Computed values

MgSeO4 (Cmcm) by LAK (remark: doubtful: it includes the strain energy of another functional's geometry) → formation energy per atom -1.65 eV/atom [expt.: MgSeO4 (phase not stated): formation enthalpy = -968.51 kJ/mol, or -1.673 eV/atom (298 K)]